| Formula | System | Method | Remark | Result |
|---|---|---|---|---|
| Mo growth on Mo(321) by thermal ALD with alternating Mo(N(CH3)2)4 and O3 pulses | doses: 10 Pa for 2 s then 100 Pa for 10 s, with 5 s purges | a mean-field microkinetic model on rev-vdW-DF2 (worse than guessing on published processes) | this model missed its lab check; every site acts as a step edge in the model; the model has no sink for the precursor's carbon, so any that stays limits growth; saturation is unsure, as dense layers rebuild the surface; no growth of Mo, with solid MoO2 favoured; that may be false, as this functional puts deposition too far uphill | net areal density of Mo atoms added per cycle at 100 °C 0.00 atoms/nm²; net areal density of Mo atoms added per cycle at 200 °C 0.00 atoms/nm²; net areal density of Mo atoms added per cycle at 300 °C 0.00 atoms/nm² |
| three-pulse thermal ALD process for MoSi2 with Mo(CO)6 first, Si2Cl6 second and H2 third on Si-terminated tetragonal MoSi2(112) | doses: 10 Pa for 2 s then 100 Pa for 10 s then 100 Pa for 10 s, with 5 s purges | a mean-field microkinetic model on rev-vdW-DF2 (worse than guessing on published processes) | this model missed its lab check; the model has no sink for the precursor's carbon, so any that stays limits growth; no growth of MoSi2; that may be false, as this functional puts deposition too far uphill | net areal density of Mo atoms added per cycle at 100 °C 0.00 atoms/nm²; net areal density of Si atoms added per cycle at 100 °C 0.00 atoms/nm²; net areal density of Mo atoms added per cycle at 200 °C 0.00 atoms/nm²; net areal density of Si atoms added per cycle at 200 °C 0.00 atoms/nm²; net areal density of Mo atoms added per cycle at 400 °C 0.0076 atoms/nm²; net areal density of Si atoms added per cycle at 400 °C 0.015 atoms/nm² |
| thermal ALD of Mo3Si on Si-terminated Mo3Si(110) from MoH2Cp2, then SiH3CH3 | doses: 10 Pa for 2 s then 100 Pa for 10 s, with 5 s purges | a mean-field microkinetic model on rev-vdW-DF2 (worse than guessing on published processes) | this model missed its lab check; growth from the precursor alone may be false; the model has no sink for the precursor's carbon, so any that stays limits growth; no growth of Mo3Si, with solid C favoured; that may be false, as this functional puts deposition too far uphill | net areal density of Mo atoms added per cycle at 100 °C 0.00 atoms/nm²; net areal density of Si atoms added per cycle at 100 °C 0.00 atoms/nm² |